TiRhSi in Pnma
functional: DFT (PBEsol)
formation energy: -1.0 eV per atom

InSn3Bi in P21/m, (010) surface, 6.0 Å film
functional: r2SCAN meta-GGA
electronic DOS in a window of about ±0.2 eV centered on the Fermi energy: 0.400 states/eV per atom

Pd3CuZn in Cmcm, (110) surface, 7.9 Å film
functional: r2SCAN+SOC
remark: doubtful
electronic DOS in a window of about ±0.2 eV centered on the Fermi energy: 0.402 states/eV per atom

BiNiLa in F-43m, (110) surface, 9.4 Å thick film
functional: HSEsol
IP: 3.5 eV

Al8Cu4Dy in C2/m, Pd on the Cu site, 1 out of 8
functional: DFT (PBEsol)
lattice parameter along the a axis: 10.14 Å
lattice parameter b: 8.736 Å
c-axis length: 5.126 Å
average of the 10 shortest interatomic distances from the doping site: 2.620 Å
ΔV_atom/V_atom: 0.815 %

In6N2P3As in Cm, Te on the As site, 1 out of 4
functional: HSE06 hybrid DFT
remark: doubtful: it includes the strain energy of another functional's geometry
ΔE_sub: 0.0 eV

FrTl2Cl3 in I4/mmm
functional: r2SCAN meta-GGA
average electron effective mass: 0.56 mₑ

Al3In2PAs4 in Cm, (010) surface, 6.1 Å thick film
functional: HSE12
computed minimum direct band gap: 1.515 eV

ZnBaCl4 in Pbcn, (001) surface, 3.4 Å thick film
functional: HSE06 hybrid DFT
computed electronic band gap: 5.9 eV

L21 AlNi2Sc
functional: r2SCAN+rVV10
electronic DOS in a window of about ±0.2 eV centered on the Fermi energy: 0.550 states/eV per atom
Fermi velocity averaged over the Fermi surface: 5.146 10⁵ m/s

MoNb8 in I4/mmm, (100) surface, 9.8 Å thick film
functional: BEEF-vdW
work function φ: 3.8 eV

AgRbC2 in P4/mmm
functional: r2SCAN meta-GGA
Voigt–Reuss–Hill shear modulus: 13.70 GPa
Young's modulus E in the Hill approximation: 35.58 GPa
C11: 26.31 GPa
C12: 14.82 GPa
C13: 1.43 GPa
C33: 267.9 GPa